formula, space group, case, method, remark, a_iso(²⁷Al) [MHz], axial part b of the aluminum-27 hyperfine interaction (A∥ = A_iso + 2b) [MHz]
alpha-Al2O3, R-3c, "complex formed by an O vacancy and La at the Al position (V_O–La_Al), charge -1, spin 1/2, about C1 symmetry, nucleus: Al with 5 O at 1.85 to 2.08 Å, 2.85 Å from the atom with the most spin", DD-PBE0 on HSE06 geometries, the isotropic part lacks core polarization, 233, 9.52
monoclinic HfO2, -, "complex formed by Cu at an interstitial site and Al at the Hf position (Cu_i–Al_Hf), charge +1, spin 1/2, about C1 symmetry, nucleus: Al with 5 O at 1.79 to 2.13 Å and 1 Cu at 2.49 Å, part of the defect, 2.49 Å from the atom with the most spin", r2SCAN on HSE06 geometries, the isotropic part lacks core polarization, -6.17, 0.69
2H-AlN, -, "Be at the Al position (Be_Al), charge 0, spin 1/2, about C3v symmetry, nucleus: Al with 4 N at 1.89 to 1.91 Å, 4.97 Å from the atom with the most spin, mean of 3 alike", r2SCAN on HSE06 geometries, the isotropic part lacks core polarization, 2.10, 0.85
alpha-GaN, -, "complex formed by F at the N position and Al at the Ga position (F_N–Al_Ga), charge +1, spin 1/2, about Cs symmetry, nucleus: Al with 1 F at 1.81 Å and 3 N at 1.85 to 1.86 Å, part of the defect, 3.56 Å from the atom with the most spin", r2SCAN on HSE06 geometries, this charge is never the stable one; the isotropic part lacks core polarization, 1.97, 1.33
rutile O2Sn, P4_2/mnm, "complex formed by Ta at the Sn position and Al at the Sn position (Ta_Sn–Al_Sn), charge +1, spin 1/2, about Cs symmetry, nucleus: Al with 6 O at 1.91 to 2.11 Å, part of the defect, 2.03 Å from the atom with the most spin", DD-PBE0 on HSE06 geometries, the isotropic part lacks core polarization, -16.7, 0.97
C-type O3Y2, -, "complex formed by N at the O position and Al at the Y position (N_O–Al_Y), charge +2, spin 1/2, on the Y site with 6 O at a mean 2.28 Å, about C1 symmetry, nucleus: Al with 3 O at 1.78 to 1.81 Å and 1 N at 1.92 Å, part of the defect, 1.92 Å from the atom with the most spin", HSE, the isotropic part lacks core polarization, -27.0, -0.60